We ran DFT (r2SCAN) on tetragonal Zn2SeS (102) (I-42d, tetragonal) and found that its ionization potential (IP) is 6.12 eV.
We ran DFT (r2SCAN) on orthorhombic BaGa2B2O7 (110) (Cmcm, orthorhombic) and found that its ionization potential (IP) is 6.58 eV.
When M'-type YTaO4 (010) is calculated with DFT (r2SCAN), the ionization potential (IP) is 7.87 eV.
We ran DFT (r2SCAN) on triclinic K4SnO4 (101) (P-1, triclinic) and found that its ionization potential (IP) is 3.54 eV.